Computed values

InPb₂TlCl₈ (P2/m)
functional: r2SCAN + SOC
spin splitting of the valence band: 0.00 meV
valence-band spin-splitting constant: 0.00 eV Å
SOC-induced conduction-band spin splitting: 0.00 meV
SOC-induced spin-splitting parameter α (conduction band): 0.00 eV Å

Zn₅Ni₂ (P4/mbm)
functional: r²SCAN
volume-normalized absorption cross section of a small nanosphere in water (400–700 nm): 12 μm²/μm³
volume-normalized absorption cross section of a small nanosphere in water (700–1350 nm): 7.7 μm²/μm³

InRu₄Zr₅ (P4/mmm)
functional: r²SCAN
L*: 78
CIE a*: 2
CIE b*: 3
metric chroma C*ab: 4

RuFe₂Mn₂ (C2/m)
functional: r²SCAN
bare plasma frequency ωpl: 2.29 eV
√⟨v_F²⟩: 2.01 ×10⁵ m/s
ρλ: 22.8 ×10⁻¹⁶ Ω m²
lowest free-carrier plasma energy: 1.87 eV
maximum plasma frequency: 2.54 eV
best-axis ρλ: 17.9 ×10⁻¹⁶ Ω m²

TaSr₂TlO₆ (P2₁/c)
functional: r²SCAN
average volume per atom: 14.0 Å³/atom

La₆Si₂BiTe₃ (C2/m)
functional: r2SCAN+rVV10
centroid of the occupied Bi 6s PDOS (EF = 0): -10.61 eV
6p-projected electron count per Bi site in the occupied bands: 3.6
centroid of the occupied Bi 6p PDOS (EF = 0): -2.04 eV
5s-projected electron count per Te site in the occupied bands: 1.6
centroid of the occupied Te 5s PDOS (EF = 0): -11.68 eV
5p-projected electron count per Te site in the occupied bands: 4.5

LaAu2In2 (P4/nmm)
functional: r²SCAN
La 5d contribution to N(EF) in states per eV per La atom: 1.08
La 4f contribution to N(EF) in states per eV per La atom: 0.12
Au 5d contribution to N(EF) in states per eV per Au atom: 0.11
In 5s contribution to N(EF) in states per eV per In atom: 0.043
In 5p contribution to N(EF) in states per eV per In atom: 0.52

Tl₅Se₂I (I4/mcm)
functional: r2SCAN+rVV10
6s-projected electron count per Tl site in the occupied bands: 1.8
mean energy of the filled thallium 6s states measured from the valence band edge: -5.00 eV
6p-projected electron count per Tl site in the occupied bands: 1.1
4p-projected electron count per Se site in the occupied bands: 4.5
mean energy of the filled selenium 4p states measured from the valence band edge: -2.03 eV
5p-projected electron count per I site in the occupied bands: 5.1